First-principles data

compound & system & theory & remark & result \\
\hline
bare monoclinic ZrO2(-111) & N atom (bonded to 2 C and Zr; one of 2 alike) of intact adsorbed Zr(NMe2)4, coverage 0.75 per nm² & HSE06 ΔSCF on r2SCAN+rVV10 geometries & its lab check passed, but had no case like this; at best metastable, as a reacted form is lower & EB(N 1s) (adsorbate-free surface E_vac = 0, calibrated to one experimental line) 402.29 eV \\
second transition state in the aqueous cleavage of the Si-H bond of SiH2(SiH3)-H (a cluster model of silicon) by OH⁻ with N(CH3)4⁺ & 3 further explicit waters, etchant at 1 mol/L, its parts already together, associative path; at this point: Si-H breaks and H transfer & ωB97M-V/SMD//B3LYP-D4 & - & Si-H Wiberg bond order (bond to the leaving group) 0.22; central Si atomic charge (IAO) 0.76 e; charge of the departing H atom in the intrinsic atomic orbital basis -0.31 e \\
clean m-HfO2(001) & Si atom (in Cl3Si; bonded to 3 Cl, and to O of the surface) of reacted SiCl4 (split into Cl3Si (on Hf and O) and Cl (on Hf)), coverage 0.95 per nm² & r2SCAN+rVV10 & the surface is metastable, as it has a lower form; includes a rearrangement of the slab; other products may be lower & shortest Si-Cl bond distance 2.01 Å; longest Si–Cl bond length 2.08 Å; adsorbate–substrate bond distance d(Si–O) 1.60 Å; height h above the top non-H atom of the adsorbate-free slab 1.7 Å \\
the aqueous cleavage of the Si-N bond of Si(NHSiH3)2(NH2)-NHSiH3 (a cluster model of silicon nitride) by water (helped by NH3) & 3 further explicit waters, etchant at 1 mol/L, associative path & r2SCAN-D4/SMD//B3LYP-D4 & this method missed its lab check; the change with temperature is unreliable; ωB97M-V's Si-N barriers are far below those from measured etch rates & base-10 logarithm of the per-bond Eyring rate in s⁻¹ at 80 °C and an etchant concentration of 1 mol L⁻¹ 2.8 \\